Calculated properties

Measurements on BAsO4 (I-4) find a density of 3.64 g/cm³ (tetragonal, 298 K). Calculations on cristobalite-type boron arsenate with HSE yield a calculated smallest valence-to-conduction band separation at the same k-point of 7.42 eV, a bandgap calculated with spin–orbit coupling (SOC) of 6.96 eV, a density of 3.56 g cm⁻³ and a formation energy ΔE_cp relative to the most competing phases of -73 meV per atom. Experimentally, PbCO3 (Pnma) has a band gap of 4.4 eV. Calculations on lead(II) carbonate (PbCO3) (P3221) with HSE yield a calculated band gap of 4.87 eV. With r²SCAN, we obtain for BaTiSi2O7 (P4/mbm) a calculated smallest valence-to-conduction band separation at the same k-point of 3.07 eV. Calculations on CuRhO2 (P63/mmc) with r²SCAN yield a calculated smallest valence-to-conduction band separation at the same k-point of 1.45 eV. With r2SCAN+rVV10, we obtain for RbAg2I3 (Pmn21) a shear modulus of 4 GPa and a modulus of elasticity of 10 GPa. Calculations on GaO (Pbca) with r²SCAN yield a density of 4.97 g cm⁻³, a formation energy ΔE_cp relative to the most competing phases of -30 meV per atom and a cohesive energy per atom of 4.61 eV/atom. With G0W0 from r2SCAN (with r2SCAN's spin-orbit coupling added), we obtain for wurtzite ZnO (P63mc) a calculated energy of the minimum direct gap above E_g in G₀W₀ with SO coupling of 0.00 eV. Calculations on half-Heusler YPdBi (F-43m) with r²SCAN yield a phononic thermal conductivity κ_ph parallel to the crystallographic a axis at room temperature from the BTE at the r2SCAN level of 6.05 W/mK, a component of the lattice thermal conductivity tensor along b at room temperature (DFT-r2SCAN, BTE) of 6.05 W/mK, a c-axis phonon thermal conductivity κ_ph at room temperature (Boltzmann transport equation, r²SCAN meta-GGA) of 6.05 W/mK, a phonon mean-free-path at a normalised accumulated thermal conductivity of 0.5 at room temperature (Peierls–Boltzmann equation, r²SCAN) of 47.6 nm, an isotopically pure average lattice thermal conductivity at room temperature (r2SCAN, BTE) of 6.12 W/mK and a four-phonon contribution to the total scattering rate of heat-carrying phonons at room temperature (BTE, r2SCAN) of 5.8 %. With r²SCAN, we obtain for Ge2Si (Cmcm) an incompressibility of 71 GPa. With r2SCANh, we obtain for bismuth tin oxide (Bi2Sn2O7) (P212121) (remark: without LO-TO splitting) a top zone-centre optical mode of 747 cm⁻¹. Calculations on magnesium dimolybdate (MgMo2O7) (Pa-3) with r²SCAN yield a density of 3.06 g cm⁻³, a formation energy ΔE_cp relative to the most competing phases of 18 meV per atom and a cohesive energy per atom of 5.59 eV/atom. Calculations on TiZn2Al (P4/mmm) (spin-orbit: if heavy) with r²SCAN yield a r2SCAN resistivity of a square wire of width 8 nm at room temperature, including any spin-orbit correction of 25.0 μΩ·cm. With an index that was given by hand, we obtain for SrTa2N4 (P21/c) (gap: HSE06, wavelength: 193, period: 100, width: 30, height: 150) (remark: with an index that was given by hand) a 193 nm extinction ratio as a wire-grid polarizer of 56.7 dB, a wire grid polarizer transmission (193 nm) of 28 %, a thin-film refractive index (n) at λ = 193 nm of 2.20 and an optical constant k of the film at 193 nm of 1.18. With r2SCAN, harmonic, we obtain for TlPbIn6O12 (R-3) a min. optical phonon freq. at Γ (DFT-r2SCAN, neg. if imag.) of 70 cm⁻¹, a highest Γ-point phonon frequency without LO-TO splitting (r2SCAN) of 555 cm⁻¹, a r2SCAN minimum phonon frequency ω_min over cell-doubling modes (< 0 if imaginary) of -75 cm⁻¹, a phonon ω_min (r2SCAN, negative if imaginary, else 0) of -75 cm⁻¹ and a highest frequency in the r²SCAN phonon dispersion of 585 cm⁻¹. Calculations on CoPt8 (I4/mmm) (double counting: fixed, bands: r2scan, kelvin: 600) with r2SCAN+DMFT at 600 K with a fixed double counting (remark: with mostly assumed scattering) yield a S²σ (paramagnetic, DMFT, T = 600 K) of 0.0 μW/(cm K²) and a κ_e(600 K) from paramagnetic DMFT of 73.9 W/mK. Calculations on Lu2ZrN3 (P-3m1) with r²SCAN yield an incompressibility of 214 GPa. Calculations on Mn5Ti3GeO18 (Cm) with r²SCAN yield a shear modulus of 80 GPa and a modulus of elasticity of 210 GPa. With r²SCAN, we obtain for Lu5YN4 (R-3m) (remark: the magnetic order is undecided) a net magnetic moment μ of 0.15 μB per atom. Calculations on a (131)-oriented GdTaO3 surface (Amm2) with r²SCAN (remark: may be polar) yield a specific surface energy of 1.57 J m-2. Calculations on ordered Na0.5Li1.5CuSn (P3m1) with r²SCAN yield a redness minus yellowness (a* − b*) of -3.0. Calculations on BeTeO4 (I-4) with HSE yield a net magnetic moment μ of 0.00 μB per atom. Calculations on ordered Sr0.5Ca0.5AlNbO5 (Pc) with HSE yield a calculated band gap of 4.89 eV. Calculations on FeAl2TiN4 (P3m1) with r²SCAN yield a density of 4.31 g cm⁻³, a formation energy ΔE_cp relative to the most competing phases of 32 meV per atom, a cohesive energy per atom of 5.77 eV/atom and a DOS at the Fermi level of 0.15 per eV per atom. Calculations on the (001) surface of ZnSc8Hf4Zr2N15 (I4/m) with r²SCAN yield an electron work function of 2.00 eV. With r2SCAN with the gap of HSE06, with independent particles, we obtain for chalcopyrite CuBTe2 a n_max at 1310 nm of 3.29. With r2SCAN+rVV10, we obtain for a (100)-oriented Ga3AsS3 surface (Pmn21) a specific surface energy of 0.60 J m-2. With r²SCAN, we obtain for Zr2V3Ni (R-3m) a density of 6.83 g cm⁻³, a formation energy ΔE_cp relative to the most competing phases of 35 meV per atom, a cohesive energy per atom of 5.13 eV/atom and a DOS at the Fermi level of 0.97 per eV per atom. With r²SCAN, we obtain for CaTiTa3V2Co2Ru4Sb7 (R3m) an incompressibility of 123 GPa. Calculations on Ba3BiN (P63/mmc) (temperature: 300) with Boltzmann equation in r2SCAN yield a mean κ_lat at room temperature obtained by solving the phonon Boltzmann equation with r2SCAN force constants of 1.24 W/mK, a minimum over directions of the lattice thermal conductivity κ_l at room temperature from r2SCAN Boltzmann transport of 0.71 W/mK, a κ_ph anisotropy ratio (max/min, 300 K, r2SCAN-BTE) of 3.25, a ⟨Γ/ω⟩ (phonon BTE, r2SCAN, 300 K) of 5.21 % and an off-diagonal fraction κ_OD/κ_L at room temperature (BTE, r2SCAN) of 9.88 %. With r²SCAN, we obtain for a (10-14)-oriented Ta16CuGa7C4 surface (R3m) a specific surface energy of 2.58 J m-2. With MPB, on r2SCAN with the gap of HSE06, we obtain for LiHfPtGa (F-43m) a minimum pitch between two waveguides at 1550 nm of 841 nm. With r²SCAN, we obtain for the (111) surface of Ta5NbRe4 (P4/mmm) an electron work function of 4.50 eV.